Formula & Symmetry & Case & Functional & Result \\
\hline
hexagonal Ga3 Sb3 Y10 & P-62m & (10-11) face, top layer a half layer of YGa, then YSb & DFT-r2SCAN & Δz of surface Y (positive away from the slab center) -0.41 angstrom; Δz of surface Ga (positive away from the slab center) -0.25 angstrom \\
Magnéli phase Ti8O15 & - & (001) face, top layer O, then Ti2O & r2SCAN+U & Δz of surface O (positive away from the slab center) -0.19 angstrom \\
orthorhombic Al2 O6 Se1 & Pnnm & (001) face, top layer a half layer of SeO2, then 2 O & DFT-r2SCAN & Δz of surface Se (positive away from the slab center) -0.11 angstrom; Δz of surface O (positive away from the slab center) 0.57 angstrom \\
brownmillerite-type Ca2MnFeO5 & - & (001) face, top layer 2 O, then O & r2SCAN+U & Δz of surface O (positive away from the slab center) -0.21 angstrom \\
monoclinic H8 N4 Te1 Zn1 & P21 & (001) face, top layer H, then H (out of HTe), NH (out of N2H3), N, a half layer of H, NH2 (out of N2H3), H, Te (out of HTe) and Zn & r2SCAN+rVV10 & Δz of surface H (positive away from the slab center) -0.27 angstrom \\
hexagonal Ni1 Pd1 Si1 & P-62m & (10-10) face, top layer Pd, then Si & DFT-r2SCAN & Δz of surface Pd (positive away from the slab center) -0.15 angstrom \\
monoclinic Al2 Co1 Si2 & C2/m & (010) face, top layer Al2 Co1 Si2, then Al2 Co1 Si2 & DFT-r2SCAN & Δz of surface Co (positive away from the slab center) -0.12 angstrom; Δz of surface Al (positive away from the slab center) 0.05 angstrom \\
trigonal Ba2 Ca1 Te3 & P-3m1 & (10-11) face, top layer a half layer of Ca, then Te & r2SCAN+rVV10 & Δz of surface Ca (positive away from the slab center) -0.58 angstrom \\
wurtzite-stannite Cu2HgGeS4 & - & (120) face, top layer Ge, then CuS & DFT-r2SCAN & Δz of surface Ge (positive away from the slab center) -0.80 angstrom \\
hexagonal Ag3 Al2 La1 & P6/mmm & (11-21) face, top layer a half layer of Ag, then LaAg2Al2 & DFT-r2SCAN & Δz of surface Ag (positive away from the slab center) -0.52 angstrom \\
orthorhombic Ru1 Sm3 & Pnma & (010) face, top layer Sm, then SmRu & DFT-r2SCAN & Δz of surface Sm (positive away from the slab center) -0.11 angstrom \\
monoclinic Al2 Ge3 La2 & C2/m & (001) face, top layer La, then Ge & DFT-r2SCAN & Δz of surface La (positive away from the slab center) -0.20 angstrom \\
cubic Co4 Mg1 Tb1 & F-43m & (110) face, top layer a half layer of Co, then TbMgCo2 & DFT-r2SCAN & Δz of surface Co (positive away from the slab center) -0.25 angstrom \\
orthorhombic Ca3 Ga5 & Cmcm & (010) face, top layer 2 Ca, then 2 Ga & DFT-r2SCAN & Δz of surface Ca (positive away from the slab center) 0.05 angstrom \\
BaCu2SnSe4 & Ama2 & (100) surface, ending in half a plane of Ba over Se & r2SCAN+rVV10 & Δz of surface Ba (positive away from the slab center) -0.49 angstrom \\
trigonal Au1 Pd2 Sr6 & P-31m & (10-10) face, top layer a half layer of Sr2Au, then Sr2Pd & DFT-r2SCAN & Δz of surface Sr (positive away from the slab center) -0.18 angstrom; Δz of surface Au (positive away from the slab center) -0.14 angstrom \\